Calculated properties

With HSE06 ΔSCF, we obtain for a Ga atom (bonded to 5 O at 1.85 to 2.13 Å; 2.7 Å from the defect's centre; 4.3 Å into the amorphous InGaZnO4 from the interface) at an O vacancy with added F (charge +1; 1.9 Å into the amorphous InGaZnO4 from the interface) in a stack of amorphous InGaZnO4 capped with amorphous SiO2 (model no. 2) (remark: atoms' shifts narrowly missed their lab check; one small model of the interface) a Ga 2p core-electron binding energy shift (ΔCEBE), zeroed at the interior average of the amorphous InGaZnO4 film without the defect of 0.78 eV.
Calculations on a Ga atom (neighbours O at 1.87, 1.91, 1.91 and 1.95 Å; H at 1.74 Å; nearest metal Ga at 2.76 Å; 1.74 Å from the defect) at an O vacancy with two H 4.2 and 7.2 Å away (charge +2; as one H on metal and a hydroxyl; the missing O was bonded to 3 Ga; the metals nearest to the vacant site are Ga at 1.9 Å, Ga at 2.2 Å, Ga at 2.3 Å, Ga at 3.0 Å and Ga at 3.0 Å) in a-InGaO (In:Ga = 1:5) with LAK on r2SCAN geometries (remark: such values missed their lab check; a learned potential made the glass) yield a C_Q(⁷¹Ga) of 18.4 MHz and a η (EFG) of 0.34.
Calculations on the second transition state in the aqueous oxidation of the Si-Si bond of SiHF-Si on an edge of a ten-atom cage cut from silicon and capped with H, as on a (100) face (a cluster model of silicon) by H2O2 with F⁻ (3 further explicit waters, etchant at 1 mol/L, its parts already together, multistep oxidation; at this point: 2 H transfers) with ωB97M-V/SMD//B3LYP-D4 yield a Wiberg bond order (WBO) of the silicon–silicon bond to the leaving group of 0.92, an IAO charge on the central Si atom of 0.80 e and an IAO charge on the leaving Si of -0.01 e.
With r2SCAN on HSE06 geometries, we obtain for a niobium–calcium defect pair (Nb_Hf–Ca_Hf) in monoclinic hafnium oxide (charge -2, spin 1/2, about C1 symmetry, nucleus: O with 1 Hf at 1.98 Å, 1 Nb at 1.99 Å and 1 Ca at 2.33 Å, 1.99 Å from the atom with the most spin) (remark: in a test radical the isotropic part was over 25% off the all-electron value) a ¹⁷O isotropic hyperfine coupling constant of -0.51 MHz and a ¹⁷O anisotropic HFCC A_aniso (A∥ = A_iso + 2A_aniso) of -4.86 MHz.
With r2SCAN+rVV10, we obtain for a shorted metal-ferroelectric-metal structure of Pca2_1 Hf0.5Zr0.5O2(001) with Mo(110) as top and bottom electrodes (8 cation planes thick, ordered alloy, bcc Mo strained to fit the film, abrupt single-domain model, polarization counted from cubic fluorite, with W in place of the metal of the electrode's first plane at its top interface, polarized away from the top interface, at the interface that the polarization points toward) (remark: not checked against measurements) an areal density of Zr(film)–Mo(electrode) contacts of 13.9 per nm², a shortest Zr(film)–Mo(electrode) distance of 2.80 angstrom and a ⟨d⟩ of Zr(film)–Mo(electrode) contacts of 3.19 angstrom.
With r2SCAN+rVV10, we obtain for the reaction O-SiH(NMe2)2* + H2O → O-Si(NMe2)2(OH)* + H2 (co-reactant's ligand exchange; following O-H* + SiH(NMe2)3 → O-SiH(NMe2)2* + HNMe2; the grafted Si is bonded to one O of the surface) on hydroxylated α-cristobalite SiO2(101) (single silanols, 4.9 OH/nm²) (lateral cell size 1.63 nm²) a lower bound for the imaginary frequency ν‡ at the saddle point of 849 cm^-1.
With ωB97X-D3(BJ), we obtain for SnCl2 + HI → SnClI + HCl (gas-phase protonolysis) a ΔS‡ (298 K, 1 bar, singlet path, vs. separated reactants) of -138.8 J/(mol K) and a ZPE(TS) − ΣZPE(isolated reactants) for the singlet path of -1.7 kJ mol⁻¹.
Calculations on a bilayer of GaSe-type GaInS2 (S-Ga-In-S from the bottom) on SnS2 with its upper layer shifted 7/12 of the cell's long diagonal from AbC CbbC stacking (stacking written bottom first, anion sites capitalized, strained to a common cell, AbC AccA stacking sits at 1/3) with r2SCAN+rVV10 (remark: not checked against measurements) yield an energy relative to AbC AccA stacking of 11.60 meV per unit cell, a vertical separation between the closest atomic planes of neighboring layers of 3.174 angstrom and a potential step ΔV (upper minus lower vacuum) of -423.4 mV.
With r2SCAN, we obtain for a fluorine–silicon defect pair (F_i–Si_Ga) in IGZO (InGaZnO4) (#10) (cation-ordered structure, total magnetic moment 1 μB for q = +1 and 0 μB for q = 0, metastable configuration at q = 0) (remark: the same atoms are lower as another defect; one vibration describes it poorly; one charge would lose its carrier to a band; from an extrapolated curve; such values missed their lab check) a Huang–Rhys S of the final charge state +1 after a vertical transition at the geometry of charge state 0 of 23.
With HSE06, we obtain for gallium substituting for titanium in ordered PbZr0.5Ti0.5O3 (#160) (μi = μi(pure element) for every species) (remark: a lower state may be missing; a hybrid suits this metal reservoir poorly; not checked against measurements) a formation energy at the VBM for charge state +3 of 4.90 eV.
Calculations on near-interface Si dangling bond (back bonds: 2 Si, 1 O) in Al2O3 on Si(001) (0.6 Å into the Si from interface 2, the lower (001) face of Si against Al2O3, total charge 0, reaction: Si-H + H′2 → Si-H′ + HH′) with HISS (remark: one path at one site in one model; the same calculation in HSE06 missed its lab check) yield a ΔE‡ (forward) of 2.24 eV, a barrier height for the reverse reaction of 2.25 eV and an energy of reaction (final minus initial state) of -0.01 eV.
Calculations on Zn on Si's site next to interstitial C in diamond cubic Si (Fd-3m) (net spin 0 μB at charge 0 and 1 μB at charge -1, in a metastable form at charge 0) with HISS (remark: the same atoms are lower as another defect) yield a mass-weighted structural difference ΔQ = (Σ mi ΔR_i²)^½ between charge states 0 and -1 of 0.81 amu^½ Å and a largest atom displacement on changing charge state, 0/-1 of 0.11 angstrom.
With r2SCAN, we obtain for sulfur at an interstitial site in titanium carbide (TiC) (#225) (most stable site, S replaces C and kicks it off its lattice site, S bonded to 6 Ti, displaced C off-lattice, S referenced to S2 gas) (remark: not checked against measurements; the lowest interstitial has a host atom off its site, which may take a high barrier to reach; in the undisturbed crystal it would dissolve less, bind to vacancies much more strongly and perhaps move faster) a solution energy without ZPE correction of 2.46 eV and a ZPE-corrected solution energy of 2.52 eV.
With ωB97M-V//ωB97X-D3(BJ), we obtain for gaseous Te(OH)(OtBu) (name: (tert-butoxo)(hydroxo)tellurium) a ΔE_relax (cation, neutral geometry → cation geometry) of -0.27 eV.
With HSE06 on r2SCAN geometries, we obtain for cubic SrTiO3 (Pm-3m) with H on 2.08% of the O sites (1.0×10²¹ cm⁻³) (periodic array of neutral dopants, at the undoped r2SCAN lattice, no spin-orbit coupling) (remark: not checked against measurements) an rms electron–defect scattering matrix element of the dopant multiplied by supercell volume Ω, for q = 0.80 Å⁻¹ at 0.09 eV from the conduction band edge of 2 eV Å³.
With PBEsol ΔSCF on r2SCAN+rVV10 geometries, we obtain for a C atom (bonded to 2 H and 2 C; one of 2 alike) of intact adsorbed BuSH on clean C54-TiSi2(001) slab (surface concentration Γ = 0.64 nm⁻²) (remark: not checked against measurements; the thin slab distorts; the surface is metastable, as it has a lower form; the hole is probably overscreened in this small cell) a core-level C 1s binding-energy shift (relative to C bonded to 2 H and 2 C in gaseous BuSH, the lower in binding energy of 2 such, after adding the adsorbate-free surface's work function) of -1.17 eV.
With rev-vdW-DF2, we obtain for Si2Cl6 adsorbed on Ni-terminated δ-Ni2Si(100) (axes b < a < c) precovered with 22.9 Ni per nm² (lateral cell area: 1.05 nm²) a Bader charge on the adsorbate (net) of -0.11 e, an adsorption-induced work function change of -0.88 eV and an upper end of the adsorbate's harmonic vibrational spectrum of 561 cm^-1.
Calculations on gaseous ZnBr (name: zinc monobromide) with binary-encounter-Bethe (BEB) theory on Hartree-Fock orbitals with an ωB97M-V threshold (remark: this method missed its lab check) yield a maximum total electron-impact ionization cross section of 7.36 Å².
With r2SCAN+rVV10//rev-vdW-DF2, we obtain for the reaction H2* + Cl* → HCl* + H* on Al-terminated Ni2Al3(10-11) (remark: the same calculation in rev-vdW-DF2 missed its lab check; the top lies below the separated reactants or products) a barrier height from the separately adsorbed reactants of 1.41 eV.
With PBEsol ΔSCF on r2SCAN+rVV10 geometries, we obtain for a C atom (in C5H7O2; bonded to H and 2 C) of reacted acetylacetone (enol) (split into C5H7O2 (on La) and H (on O)) on pristine hexagonal La2O3(0001) (surface concentration Γ = 0.83 nm⁻²) (remark: its lab check passed, but had no case like this; other products may be lower; a little less sure, as it converged slowly) a C 1s binding energy (referenced to the vacuum level of the adsorbate-free surface, calibrated to one measured line) of 289.08 eV.
Calculations on a single Al adatom at a densely packed step edge of Ir(100) with transition-state theory on PBEsol with r2SCAN+rVV10's prefactor (remark: the same calculation in r2SCAN+rVV10 missed its lab check on barriers) yield a downhill hop rate across the step edge, per path, 25 °C of 1.5e-11 s⁻¹, a downhill hop rate across the step edge, per path, 100 °C of 9e-07 s⁻¹, a downhill hop rate across the step edge, per path, 250 °C of 0.25 s⁻¹ and a downhill hop rate across the step edge, per path, 400 °C of 260 s⁻¹.
With harmonic transition-state theory on RPBE//rev-vdW-DF2, we obtain for the reaction WO2Cl2* + H* → WO2Cl* + HCl* on Si-terminated tetragonal WSi2(112) precovered with 7.2 H per nm² (1.24 nm² cell) (remark: the layer rearranges into a higher form than its reference, and a lower one may exist; may be too fast, as any rise to the separated fragments isn't counted) a log10 k_fwd (s⁻¹ per site, unit coverages) at 200 °C of -3.5, a log10 k_fwd (s⁻¹ per site, unit coverages) at 300 °C of -0.5 and a log10 k_fwd (s⁻¹ per site, unit coverages) at 400 °C of 1.6.
Calculations on (Ca, Zr)-codoped w-GaN with Ca on 16.7% and Zr on 16.7% of cation sites ((0001) film, +2% epitaxial strain, one Ga32Ca8Zr8N48 SQS supercell, single-domain state) with r2SCAN+rVV10 yield a piezoelectric tensor component e33 at fixed internal coordinates of -0.72 C m⁻², an ionic contribution to the piezoelectric coefficient e33 of 2.67 C m⁻² and a clamped-ion component C33 of the elastic tensor of 331 GPa.
With r2SCAN+rVV10 on rescaled r2SCAN geometries, we obtain for the V_Si–F complex in cobalt disilicide (CoSi2) (#225) (remark: not checked against measurements) a log₁₀(N_vac/N_host) for a trapped F fraction of 0.5 at T = 100 °C of -15.0, a log₁₀(N_vac/N_host) for a trapped F fraction of 0.5 at T = 400 °C of -8.1 and a log₁₀(N_vac/N_host) for a trapped F fraction of 0.5 at T = 800 °C of -4.9.